Simulation summary

## Mo2SiS6 in P-3m1, temperature: 300
r2SCAN+rVV10 results
isotopically pure average lattice thermal conductivity at room temperature (r2SCAN, BTE): 57.42 W/m·K
four-phonon scattering fraction for heat-carrying modes at room temperature from the Boltzmann transport equation with r2SCAN: 2.0 %
phonon mean-free-path at a normalised accumulated thermal conductivity of 0.5 at room temperature (Peierls–Boltzmann equation, r²SCAN): 121.2 nm

## V2Ga2PtTe7 in R3m, temperature: 300
r2SCAN+D4 results
remark: without scattering by spins
isotopically pure average lattice thermal conductivity at room temperature (r2SCAN, BTE): 10.27 W/m·K

## TmOBr in R-3m, temperature: 300
r2SCAN+D4 results
isotopically pure average lattice thermal conductivity at room temperature (r2SCAN, BTE): 11.89 W/m·K
four-phonon scattering fraction for heat-carrying modes at room temperature from the Boltzmann transport equation with r2SCAN: 7.0 %
phonon mean-free-path at a normalised accumulated thermal conductivity of 0.5 at room temperature (Peierls–Boltzmann equation, r²SCAN): 43.0 nm

## NbMoTcS6 in P1, temperature: 300
r2SCAN+rVV10 results
isotopically pure average lattice thermal conductivity at room temperature (r2SCAN, BTE): 55.94 W/m·K
four-phonon scattering fraction for heat-carrying modes at room temperature from the Boltzmann transport equation with r2SCAN: 2.0 %
phonon mean-free-path at a normalised accumulated thermal conductivity of 0.5 at room temperature (Peierls–Boltzmann equation, r²SCAN): 143.1 nm